Formula	Space group	Case	Theory	Remark	Result
ordered Sr₀.₅Ca₀.₅O	I4₁/amd	-	HSE06	-	calculated VBM–CBM gap 5.0 eV
Hf₃Au₆Zn₂Ga	Immm	-	HSEsol	-	calculated VBM–CBM gap 0.0 eV
Hg₃ZnSeTe₃	R3m	-	r2SCAN	without LO-TO splitting	highest Γ-point phonon frequency 179 1/cm
LiLuC₂O₆	R3̄	+2.4% strain along [0001], no Poisson relaxation	r2SCAN+D4	without LO-TO splitting	highest Γ-point phonon frequency 1444 1/cm
MnNiO2	Cmmm	at 4 GPa	PBEsol	-	minimum optical phonon frequency ω_min at the Γ point (imaginary modes negative) -134.7 1/cm
Cu₃C	P6₃22	-	HSE06	-	minimum optical phonon frequency ω_min at the Γ point (imaginary modes negative) 56.62 1/cm
monoclinic In₂Ge₂O₇	-	-	r2SCAN	-	formation enthalpy -1.8 eV atom⁻¹
CsKCd₂SPo₂	Cm	(001)-plane biaxial strain: +1.2%	r2SCAN	without LO-TO splitting	highest Γ-point phonon frequency 304 1/cm
Ba₂Al₂Se₅	P3̄m1	-	r2SCAN+D3(BJ)	-	calculated VBM–CBM gap 2.1 eV
Al2B3N5	I-4m2	+2% biaxial strain in the (100) plane	HSE06	-	c 20.45 angstrom; density 3.354 g/cc; mean distance to the closest neighbouring atom 1.688 angstrom; shortest center-to-vertex distance in the Al coordination polyhedron 1.830 angstrom; maximum first-shell bond length around aluminum 1.855 angstrom; lattice strain Δd/d0 of the (100) planes -0.576 %
HgCd₃ZnTe₅	R3m	-	r2SCAN	-	reciprocal of the direction-averaged inverse hole effective mass 0.164 m0
MgZnIn	F-43m	-	HSE12s	-	mean atomic volume 22 A^3/atom